First-principles data

ordered Sn0.625Si0.375 (space group P3m1) / LAK / near-Fermi-level density of states (DOS, window half-width ≈ 0.2 eV) 0.091 states/eV per atom
B1 GeC / r2SCAN+rVV10 / near-Fermi-level density of states (DOS, window half-width ≈ 0.2 eV) 0.393 states/eV per atom / ⟨v_F⟩ 7.135 10⁵ m/s / ΔE (vs. R3m phase) 893.4 meV per atom
In2Cu2AgNi (space group P-6m2), at a pressure of 3 GPa / PBE / near-Fermi-level density of states (DOS, window half-width ≈ 0.2 eV) 0.319 states/eV per atom
TaW2TiSi4 (space group Pmm2) / LDA / near-Fermi-level density of states (DOS, window half-width ≈ 0.2 eV) 0.406 states/eV per atom
ordered PbNb0.5Ta0.5O3 (space group P4/mmm) / PBEsol / near-Fermi-level density of states (DOS, window half-width ≈ 0.2 eV) 0.414 states/eV per atom
V2Se2Te (space group R3m) / rev-vdW-DF2 / near-Fermi-level density of states (DOS, window half-width ≈ 0.2 eV) 1.234 states/eV per atom / spin polarization ratio near the Fermi energy 81.93 % / maximum atom-resolved spin moment 2.008 μ_B
AlAuNa2Cl6 (space group P4/mmm) / PBEsol (remark: doubtful) / near-Fermi-level density of states (DOS, window half-width ≈ 0.2 eV) 0.061 states/eV per atom
SnCdLi2Si2 (space group R3m), with the lattice vectors of Li2CdSnGe2 / r2SCAN / near-Fermi-level density of states (DOS, window half-width ≈ 0.2 eV) 0.132 states/eV per atom